Calculations on an ordered monolayer of the aminosilane C8H21NSi (O-H* + R-SiMe2(NMe2) → O-SiMe2R* + HNMe2, R = butyl) on Si(111), with one OH on each top Si atom (2.61 molecules per nm², 1 per cell) with rev-vdW-DF2 (remark: this kind of calculation missed its lab check) yield a coating thickness t (highest atom of the surface before coating to highest atom of the monolayer, H ignored) of 5.9 Å. Calculations on an ordered monolayer of the amine C8H19N (R-NH2 → RNH2*, R = octyl) on clean iridium (111) surface (4.49 molecules per square nanometre, with 2 in the computational cell) with rev-vdW-DF2 (remark: this kind of calculation missed its lab check) yield a coating thickness t (highest atom of the surface before coating to highest atom of the monolayer, H ignored) of 10.5 Å. Calculations on an ordered monolayer of the phosphonic acid C4H11O3P (R-PO(OH)2 → RPO3H* + H*, R = butyl, H* on a surface anion) on Al<sub>2</sub>O<sub>3</sub>(1-102) (α phase, clean surface) (2.74 molecules per square nanometre, with 2 in the computational cell) with rev-vdW-DF2 (remark: this kind of calculation missed its lab check; protons moved, so the layer isn't quite the equation's product) yield a coating thickness t (highest atom of the surface before coating to highest atom of the monolayer, H ignored) of 5.1 Å. With rev-vdW-DF2, we obtain for an ordered monolayer of the amine C6H7N (R-NH2 → RNH2*, R = phenyl) on clean rhodium (111) surface (4.02 molecules per square nanometre, with 2 in the computational cell) (remark: this kind of calculation missed its lab check) a coating thickness t (highest atom of the surface before coating to highest atom of the monolayer, H ignored) of 5.3 Å. Calculations on an ordered monolayer of the amine C10H6F17N (R-NH2 → RNH2*, R = 1H,1H,2H,2H-perfluorodecyl) on bare Al(111) (3.63 molecules per nm², 1 per cell) with rev-vdW-DF2 (remark: this kind of calculation missed its lab check) yield a coating thickness t (highest atom of the surface before coating to highest atom of the monolayer, H ignored) of 14.4 Å.